{"formula": "V6GaN", "sg": "R-3", "xc": "DFT (PBEsol)", "density of states within about 0.2 eV of the Fermi level [states/eV per atom]": 0.972}
{"formula": "NiTaNb2W4", "sg": "C2/m", "xc": "AM05", "density of states within about 0.2 eV of the Fermi level [states/eV per atom]": 0.827}
{"formula": "Fe3As", "sg": "P6_3/mmc", "case": "120-degree spin ordering", "xc": "DFT (PBEsol)", "density of states within about 0.2 eV of the Fermi level [states/eV per atom]": 1.529, "largest spin moment on one atom [μB]": 1.470}
{"formula": "Pt2Al3", "sg": "P-3m1", "case": "+1.5% shear strain between [0001] and [1-100]", "xc": "TM", "density of states within about 0.2 eV of the Fermi level [states/eV per atom]": 0.174, "energy relative to the unstrained cell [meV/atom]": 0.910, "shear stress [GPa]": 1.230}
{"formula": "SrRh4P3", "sg": "P4/mmm", "xc": "SCAN", "density of states within about 0.2 eV of the Fermi level [states/eV per atom]": 0.320}
{"formula": "AuAgBr5", "sg": "C2/m", "case": "ε_biax = +1.6% in the (100) plane, all other strains zero", "xc": "vdW-DF-cx", "density of states within about 0.2 eV of the Fermi level [states/eV per atom]": 0.557}
{"formula": "Zr4PSe5", "sg": "C2/m", "case": "(001)-plane biaxial strain: +0.8%", "xc": "r2SCAN meta-GGA", "density of states within about 0.2 eV of the Fermi level [states/eV per atom]": 0.332, "energy relative to the unstrained cell [meV/atom]": 1.518, "mean in-plane stress, positive in tension [GPa]": 1.263}
{"formula": "RbAg3I6", "sg": "Cmmm", "case": "under 6 GPa pressure", "xc": "HSE06 hybrid DFT", "density of states within about 0.2 eV of the Fermi level [states/eV per atom]": 0.326}